DFT results

Ti<sub>3</sub>Ag (Pm-3m)
functional: DFT-PBEsol
mean density of states in a window of roughly ±0.2 eV centred on E<sub>F</sub>: 1.861 states/eV per atom
⟨v<sub>F</sub>⟩: 1.621 10⁵ m/s

TbLaTe<sub>6</sub>, 2D form, ε<sub>biax</sub> = -0.8% in plane
functional: DFT-r2SCAN
mean density of states in a window of roughly ±0.2 eV centred on E<sub>F</sub>: 0.217 states/eV per atom
spin polarization near the Fermi level: -13.48 %
largest single-site spin moment (m<sub>max</sub>): 5.970 μ_B

Ru<sub>2</sub>GeSi (P4/mmm)
functional: revTPSS
mean density of states in a window of roughly ±0.2 eV centred on E<sub>F</sub>: 0.164 states/eV per atom

zinc tin nitride (P-6m2)
functional: LDA (VWN)
mean density of states in a window of roughly ±0.2 eV centred on E<sub>F</sub>: 0.268 states/eV per atom

Ti2TaPd3Ge3 (Amm2)
functional: LAK
mean density of states in a window of roughly ±0.2 eV centred on E<sub>F</sub>: 0.449 states/eV per atom

Li<sub>2</sub>CuAs (Fm-3m), using the Li<sub>2</sub>NaAs cell parameters
functional: DFT-PBEsol
mean density of states in a window of roughly ±0.2 eV centred on E<sub>F</sub>: 0.342 states/eV per atom
⟨v<sub>F</sub>⟩: 5.326 10⁵ m/s

CoNi2Si6 (Immm)
functional: DFT (LDA)
mean density of states in a window of roughly ±0.2 eV centred on E<sub>F</sub>: 0.155 states/eV per atom

Ni<sub>3</sub>Fe (Pmmn)
functional: DFT-PBEsol
mean density of states in a window of roughly ±0.2 eV centred on E<sub>F</sub>: 0.862 states/eV per atom
spin polarization near the Fermi level: -63.03 %
largest single-site spin moment (m<sub>max</sub>): 2.712 μ_B
experiment: Ni3Fe (Cu3Au type, Pm-3m): ordered moment = 2.99 μB (for Fe, ordered state)